Simulation summary

We ran PBEsol on HSE06 geometries on a complex of vanadium incorporated on the silicon sublattice and an interstitial hydrogen atom in 4H-silicon carbide (4H polytype, charge +1, spin 1/2, on the quasi-cubic site of Si, about C1 symmetry, nucleus: Si with 4 C at 1.85 to 1.95 Å and 1 V at 2.58 Å, 2.58 Å from the atom with the most spin) (remark: the isotropic part lacks core polarization) and found that its A_iso(²⁹Si) is -16.0 MHz and its axial component b of the ²⁹Si hyperfine tensor (A∥ = a + 2b) is -0.38 MHz.
When a complex of a tin substitutional and an interstitial cobalt atom in silicon (charge +1, spin 1, about C2v symmetry, nucleus: Si with 4 Si at 2.35 to 2.39 Å and 1 Co at 2.40 Å, 2.4 Å from the atom with the most spin, mean of 2 alike) is calculated with HSE (remark: the isotropic part lacks core polarization), the A_iso(²⁹Si) is -5.76 MHz and the axial component b of the ²⁹Si hyperfine tensor (A∥ = a + 2b) is 1.14 MHz.